- aqueous cleavage of the Si-O bond of Si(OSi(OH)3)F2-OSi(OH)3 (a cluster model of SiO2) by acid hydrolysis with H3O⁺, 3 additional explicit water molecules, 1 M etchant, associative mechanism: LC-ωPBE-D3(BJ)/SMD//B3LYP-D4 (remark: this method missed its lab check; probably too high, as the hydronium must stay beside the bond) free energy of adduct intermediate IM3 with respect to the isolated reactants at 25 °C 73.1 kJ mol⁻¹, fourth transition-state free energy with respect to infinitely separated reactants (silicon–oxygen bond cleavage, 25 °C) 78.1 kJ mol⁻¹, Gibbs free energy change from the separated reactants to the product complex at 25 °C 54.4 kJ mol⁻¹
- aqueous cleavage of the Si-O bond of Si(NH2)(OH)2-OSiH3 (a cluster model of silicon oxynitride) by HO2⁻ (keeping its O-O bond), 3 additional explicit water molecules, 1 M etchant, associative mechanism: LC-ωPBE-D3(BJ)/SMD//B3LYP-D4 (remark: this method missed its lab check) free energy of adduct intermediate IM3 with respect to the isolated reactants at 25 °C 0.1 kJ mol⁻¹, fourth transition-state free energy with respect to infinitely separated reactants (silicon–oxygen bond cleavage, 25 °C) 37.8 kJ mol⁻¹, Gibbs free energy change from the separated reactants to the product complex at 25 °C -21.9 kJ mol⁻¹
- the aqueous cleavage of the Sn-O bond of Sn(OH)3-OSn(OH)3 (a cluster model of SnO2) by H3PO4, no further explicit waters, etchant at 1 mol/L, a path on which the metal first binds the new group: PBE0-D3(BJ)/SMD//B3LYP-D4 (remark: this method missed its lab check; includes the metal's uptake of water; the metal may hold too few waters; forms with a further bridge, which can be much lower, were left out) relative Gibbs energy of IM3 (bond unbroken, new non-aqua ligand on the metal center, separated reactants = 0, 25 °C) -32.0 kJ mol⁻¹, Gibbs free energy change from the separated reactants to the product complex at 25 °C -21.6 kJ mol⁻¹
- Si–N bond cleavage in Si(NHSiH3)(OH)2-NHSiH3 (silicon nitride cluster model) via acid hydrolysis with aqueous H3O⁺, 3 additional explicit water molecules, 1 M etchant, associative mechanism: r²SCAN-D4/SMD//B3LYP-D4 (remark: this method missed its lab check) free energy of adduct intermediate IM3 with respect to the isolated reactants at 25 °C 37.4 kJ mol⁻¹, Gibbs free energy of the fourth intermediate (adduct) relative to the separated reactants at 25 °C -5.8 kJ mol⁻¹
- Ti–O bond cleavage in Ti(OH)3-OTi(OH)3 (TiO2 cluster model) by HF2⁻ and NH4⁺ in aqueous solution, microsolvated by 3 additional H2O, c(preassociated etchant) = 1 mol/L, entering ligand first adds to the metal center: LC-ωPBE-D3(BJ)/SMD//B3LYP-D4 (remark: this method missed its lab check; includes the metal's uptake of water; the metal may hold too few waters; forms with a further bridge, which can be much lower, were left out) relative Gibbs energy of IM3 (bond unbroken, new non-aqua ligand on the metal center, separated reactants = 0, 25 °C) -43.0 kJ mol⁻¹, fourth transition-state free energy with respect to infinitely separated reactants (titanium–oxygen bond cleavage, 25 °C) -12.6 kJ mol⁻¹, Gibbs free energy change from the separated reactants to the product complex at 25 °C -26.1 kJ mol⁻¹
- SiF3-NHSiH3 + H3PO4 reaction in water (Si–N bond breaking, silicon nitride cluster model), 6 additional explicit water molecules, 1 M etchant, associative mechanism: r²SCAN-D4/SMD//B3LYP-D4 (remark: this method missed its lab check) free energy of adduct intermediate IM3 with respect to the isolated reactants at 25 °C -32.4 kJ mol⁻¹, Gibbs free energy of the fourth transition state (H transfer) relative to the separated reactants at 25 °C -26.1 kJ mol⁻¹, Gibbs free energy of the fourth intermediate (adduct) relative to the separated reactants at 25 °C -34.0 kJ mol⁻¹, Gibbs free energy of the fifth transition state (Si–N bond cleavage) relative to the separated reactants at 25 °C 6.0 kJ mol⁻¹, Gibbs free energy change from the separated reactants to the product complex at 25 °C -46.6 kJ mol⁻¹
- Si–N bond cleavage in the silicon nitride cluster model Si(NH2)(OH)2-NH2 by HF with H3PO4 in aqueous solution, 3 more waters included explicitly, 1 mol dm⁻³ etchant with its components already associated, proceeds associatively: LC-ωPBE-D3(BJ)/SMD//B3LYP-D4 (remark: this method missed its lab check) free energy of adduct intermediate IM3 with respect to the isolated reactants at 25 °C -85.1 kJ mol⁻¹, fourth transition-state free energy with respect to infinitely separated reactants (silicon–nitrogen bond cleavage, 25 °C) -33.0 kJ mol⁻¹, Gibbs free energy change from the separated reactants to the product complex at 25 °C -115.6 kJ mol⁻¹
- breaking of the Si–N bond by two molecules of aqueous HF in a Si(NH2)2(OH)-N(SiH3)2 cluster representing silicon nitride, 3 more waters included explicitly, 1 mol dm⁻³ etchant with its components already associated, proceeds associatively: ωB97M-V/SMD//B3LYP-D4 (remark: this method missed its lab check) free energy of adduct intermediate IM3 with respect to the isolated reactants at 25 °C -111.8 kJ mol⁻¹, ΔG(isolated reactants → TS4 with 2 H transfers) at 25 °C -39.1 kJ mol⁻¹, Gibbs free energy of the fourth intermediate (adduct) relative to the separated reactants at 25 °C -40.2 kJ mol⁻¹, ΔG‡ of TS5 measured from the separated reactants (H-transfer step, 25 °C) -32.2 kJ mol⁻¹, free energy of intermediate 5 (adduct) at 25 °C with respect to the separated reactants -45.2 kJ mol⁻¹, relative free energy of TS6 (Si-N scission, 25 °C, isolated reactants = 0) -41.0 kJ mol⁻¹